Task: estimate the DFT-PBEsol result for the band of the Si-O stretch of O bonded to Si and W (mixed with the W-O stretch of O bonded to Si and W; one mode per cell) at the reacting site after the step O-SiMe3* + WF6 → O-WF5* + SiMe3F (earlier: SiMe3(NMe2) binds at O-H and loses NMe2 as HNMe2) on α-cristobalite SiO$_{2}$(101) surface with 4.9 single silanol groups per nm² (computational cell 1.6 nm² in area) (remark: not checked against measurements; the product may have lower forms; rough, from few k-points).
Answer: infrared band strength per cell, summed over the two in-plane axes 29 km/mol

Q: What does DFT-r2SCAN give for Cl:CdSe in the wurtzite (P6₃mc) phase at [Cl] = 1.1×10²¹ cm⁻³ (6.25% of the Se sites) (ordered doping with neutral centers, lattice parameters constrained to undoped r2SCAN+rVV10 values, excluding spin-orbit coupling) (remark: the same calculation in HSE06 missed its lab check)?
A: The optical effective mass for E ∥ c (pure host, rigid bands, equal electron count) is 0.449 m_0 and the basal-plane (⊥ c) electron conductivity mass of the pristine host under equivalent rigid-band n-type doping is 0.481 m_0.

Task: estimate the DFT-r2SCAN result for a Zn atom (bonded to 4 O at 1.93 to 2.02 Å) in amorphous indium zinc oxide with an atomic In:Zn ratio of 1:3 (no defects, quench #5) (remark: such values missed their lab check; a learned potential made the glass).
Answer: ⁶⁷Zn quadrupolar coupling constant C_Q 29.3 MHz and η$_{Q}$ 0.19

Task: estimate the HISS result for an O vacancy with added NH near the interface of amorphous La2O3 on amorphous SiO2 (1.8 Å into the amorphous La2O3 from interface 1) (remark: one site in one model; a metastable level in HSE06; the passivant doesn't stay bonded at the defect; its depth differs with its charge; the same calculation in HSE06 missed its lab check).
Answer: thermodynamic charge-state transition energy (-1/-2) measured from the valence band top of amorphous La$_{2}$O$_{3}$ 4.28 eV

Task: estimate the r2SCAN on HSE06 geometries result for Nb replacing Ga in wurtzite gallium(III) nitride (charge +1, spin 1/2, about C1 symmetry, nucleus: Ga with 4 N at 1.92 to 1.97 Å, 3.24 Å from the atom with the most spin).
Answer: ⁶⁹Ga quadrupole coupling constant 12.9 MHz and local spin population from Voronoi analysis 0.010 electrons

Q: What does r2SCAN on HSE06 geometries give for a pair made of a Ga-on-As antisite and C replacing As in zinc-blende gallium(III) arsenide (charge 0, spin 1/2, about Cs symmetry, nucleus: C with 4 Ga at 1.98 to 2.07 Å, part of the defect, 4.34 Å from the atom with the most spin) (remark: probably depends on the cell's size)?
A: The local spin population from Voronoi analysis is -0.002 electrons.

Q: What does LAK give for H_O in the Mo(110)/m-HfO$_{2}$(010)/Mo(110) stack (monoclinic HfO$_{2}$ region, 9.7 Å away from the last atomic plane of the electrode at interface 1, bonded to 3×Hf, 9.4×10¹³ cm⁻²) (remark: one site in one model; not checked against measurements)?
A: The defect formation energy for electrons exchanged with the electrode Fermi level, with respect to H$_{2}$ and O$_{2}$ molecules is 5.39 eV.

Q: What does DFT-r2SCAN give for the (001) facet of Ni$_{2}$Si (dinickel silicide) in Pnma, orthorhombic (Co$_{2}$Si prototype, axis order b < a < c, 21.0-Å slab, 1×1 relaxation cell, cleavage between planes spaced 0.63 Å, Ni termination on both surfaces, Si at a depth of 2.08 Å below the outermost atom)?
A: The outward displacement from the ideal bulk position is 0.01 Å, the in-plane shift Δr$_{∥}$ from the bulk lattice site is 0.00 Å, the Bader effective charge Q is 0.68 e and the shortest Si-Ni interatomic distance is 2.223 Å.

Q: What does PBEsol on HSE06 geometries give for a pair made of interstitial F and F replacing O in monoclinic zirconium dioxide in P2$_{1}$/c, monoclinic (charge -1, spin 1/2, on the O site with 3 Zr at a mean 2.09 Å, about C1 symmetry, nucleus: F with 3 Zr at 2.19 to 2.34 Å, 1 F at 2.27 Å and 1 O at 2.39 Å, part of the defect, 2.31 Å from the atom with the most spin) (remark: in a test radical the isotropic part was over 25% off the all-electron value)?
A: The Fermi contact hyperfine constant for ¹⁹F is 10.3 MHz and the axial component b of the fluorine-19 hyperfine interaction (A∥ = a$_{iso}$ + 2b) is 10.2 MHz.

Task: estimate the r2SCAN on HSE06 geometries result for a pair made of Si replacing Al and Ge replacing Al in alpha-aluminum oxide in R$\bar{3}$c, rhombohedral (charge +1, spin 1/2, about C1 symmetry, nucleus: O with 3 Al at 1.85 to 1.95 Å and 1 Ge at 2.14 Å, 2.14 Å from the atom with the most spin) (remark: this charge is never the stable one; in a test radical the isotropic part was over 25% off the all-electron value).
Answer: isotropic part of the ¹⁷O hyperfine tensor -66.9 MHz and axial component of the ¹⁷O hyperfine tensor, (A∥ − A$_{iso}$)/2 -11.8 MHz

Q: What does PBE0-D3(BJ) on r2SCAN+rVV10 geometries give for one H2O molecule in glassy ZrSiO$_{4}$ (at one cell's bottleneck, in a ring of 1 Zr, 6 Si and 7 O atoms, centred 1.88 Å from the nearest atom of the undisturbed glass, closest contact H to O 1.92 Å) (remark: not checked against measurements; a learned potential made the glass; for the intact gas, which may also react with the glass; a lower path may be missing)?
A: The activation energy of permeability (peak of the lowest-barrier path across the glass, gas-phase reference) is 0.71 eV and the percolation barrier for diffusion through the glass, measured from the deepest site is 1.67 eV.

Task: estimate the LAK on r2SCAN geometries result for an In atom (bonded to 5 O; 3.89 Å from the defect) at an O vacancy with one H 3.6 Å away (charge -1; as H on metal; the missing O was bonded to 3 In and 1 Zn; the metals nearest to the vacant site are In at 1.7 Å, In at 2.0 Å, In at 2.3 Å, In at 3.5 Å and In at 3.9 Å) in amorphous indium gallium zinc oxide with an atomic ratio of In:Ga:Zn = 10:1:1 (remark: such values missed their lab check, which had only other elements; a learned potential made the glass; it may ionize in a larger cell; metals trap two of the electrons, and in HSE06 such forms are almost never as stable as charge +1; the sign means little, as η is near 1).
Answer: ¹¹⁵In NQCC (C_Q) 121 MHz

Task: estimate the DFT-r2SCAN result for a pair made of N replacing C and N replacing C in 4H-silicon carbide in P6$_{3}$mc, hexagonal (polytype 4H, defect charge 0, on two C sites with C–Si distances of 1.89 Å (×4) and 1.88–1.90 Å (×4), respectively) (remark: such values missed their lab check; the frozen core may make Si's shifts 10 to 20% too large).
Answer: initial-state Si 2p BE shift vs. pristine bulk (one atom, 1.7 Å from defect center) -0.02 eV, initial-state E$_{B}$(defective) − E$_{B}$(pristine) for Si 2p, averaged over 2 atoms 2.3 Å from the defect center 0.39 eV, initial-state E$_{B}$(defective) − E$_{B}$(pristine) for Si 2p, averaged over 2 atoms 2.4 Å from the defect center 0.53 eV, initial-state Si 2p BE shift vs. pristine bulk (one atom, 3.2 Å from defect center) 0.36 eV and initial-state Si 2p BE shift vs. pristine bulk (one atom, 3.4 Å from defect center) 0.30 eV

Task: estimate the r2SCAN with a full core hole result for an O atom (neighbours Zn at 1.87 Å (which has 4 O), Ga at 1.97 Å (5 O), In at 2.13 Å (6 O), In at 2.34 Å (7 O)) in amorphous In-Ga-Zn oxide (In:Ga:Zn = 3:1:2) (defect-free, quenched sample 6, 1 eV broadening, energy scale calibrated to ZnO's measured peak) (remark: not checked against measurements; a learned potential made the glass).
Answer: O K-edge XAS peak cross-section (1st of 2 peaks) 1.40 Mb and O K-edge XAS intensity at the top of peak 2 of 2 (as a cross section) 0.53 Mb

Task: estimate the PBE0-D3(BJ)//ωB97X-D3(BJ) result for the gas-phase ligand exchange Rh(EtCp)(chd) + Al(CH3)3 → Rh(CH3)(chd) + Al(EtCp)(CH3)2 (chd: 1,3-cyclohexadiene) (remark: not checked against measurements).
Answer: enthalpy change at 298 K from the separated reactants to the singlet activated complex of step 1 of 2 51.1 kJ/mol

Task: estimate the DFT-r2SCAN result for Nb at the Σ11 (113)[1-10] symmetric tilt grain boundary in fcc Ir (one solute atom per 0.86 nm²) (remark: not checked against measurements).
Answer: free surface segregation energy E$_{seg}$ (bulk Ir substitutional reference, as-cleaved solute site, exothermic negative) 0.33 eV

Task: estimate the harmonic transition-state theory on r2SCAN+rVV10//rev-vdW-DF2 result for the reaction Ti(N(CH3)2)2Cl2* → Ti(N(CH3)2)Cl2* + N(CH3)2* on Si-terminated C54-TiSi2(111) precovered with 17.6 Ti per nm² (slab area 1.36 × 10⁻¹⁴ cm² per cell) (remark: the same calculation in rev-vdW-DF2 missed its lab check on clean surfaces' barriers; the program warned about an electronic state; may be too fast, as any rise to the separated fragments isn't counted).
Answer: log10 of the probability of reaction per surface impingement from the gas at 300 °C 0.0

Q: What does DFT-r2SCAN give for an interstitial Ga atom in densified a-SiO$_{2}$ (q = +3, ensemble mean over amorphous models, lowest-energy site in each) (remark: the glass is a bond-switching model)?
A: The net Bader charge of Ga is 2.04 e and the net spin magnetization is 0.0 μ_B.

Task: estimate the LC-ωPBE-D3(BJ)/SMD//B3LYP-D4 with no outer waters result for the aqueous conversion of [TaO(OH)$_{3}$(H$_{2}$O)$_{2}$] and C$_{6}$H$_{6}$O$_{3}$ into [Ta(C$_{6}$H$_{5}$O$_{3}$)(OH)$_{4}$] with elimination of 2 H$_{2}$O (ligand, in any protonation state: maltolate) (remark: not checked against measurements, and ωB97M-V/SMD's mean absolute error on binding constants is 9.3 log units).
Answer: base-10 logarithm of the equilibrium constant at 25 °C 10.1

Task: estimate the DFT-r2SCAN result for a pair made of interstitial H and Cl replacing Te in zinc-blende cadmium telluride in F$\bar{4}$3m, cubic (charge 0, Cs symmetry, atom: the defect's Cl, with 3 Cd and 1 H as neighbours).
Answer: single-atom spring constant k$_{max}$ along the stiffest direction with all other atoms clamped 4.52 eV/Å², intermediate principal value of the onsite force-constant tensor Φ$_{ii}$ (all other atoms clamped) 2.70 eV/Å² and self-force constant along the softest principal axis with the rest of the lattice frozen 0.40 eV/Å²

Task: estimate the RPBE//rev-vdW-DF2 result for the reaction AlH(CH3)2* → AlH(CH3)* + CH3* on Al/Co-terminated CoAl(110) precovered with 6.6 Cl per nm² (0.91 nm² cell) (remark: a bond is so stretched that an adsorbate may be little more than its pieces; an adsorbed state may be short-lived; the barrier may be too high, as the path starts above the reactants' lowest state; further bonds break past the saddle).
Answer: reverse barrier referenced to the products adsorbed separately 0.72 eV

Task: estimate the r2SCAN+rVV10 result for a surface Hf atom (bonded to 7 O and F; 5.5 Å below the adsorbate-free surface's top heavy atom) beside intact adsorbed HfI4 on fluorinated monoclinic HfO2(-111), with 18.3 F per nm² (coverage 0.76 per nm²) (remark: the surface is metastable, as it has a lower form; at best metastable, as a reacted form is lower; a bond of the surface opens).
Answer: distance from Hf to its nearest bonded O neighbour 2.05 Å, largest bonded Hf–O distance 2.23 Å and length of the Hf–F bond 2.55 Å

Q: What does DFT-HSE06 give for a pair made of an O vacancy and La replacing Zr in HfZrO$_{4}$ (HZO) in Pc, monoclinic (at an O site coordinated by 1 Hf and 2 Zr (mean distance 2.11 Å), magnetic moment 1 μB in charge state +2 and 0 μB in charge state +1) (remark: such barriers missed their lab check, and real ones can be far lower)?
A: The ΔE$_{b}$ for electron capture, q = +2 (classical, from potential energy curves along the configuration coordinate) is 1.66 eV.

Q: What does rev-vdW-DF2 give for the bond scission of adsorbed CH$_{2}$CCH$_{2}$ that gives CH$_{2}$CCH* and H* on platinum (111) (remark: not checked against measurements)?
A: The reaction energy with each species adsorbed separately is 0.01 eV.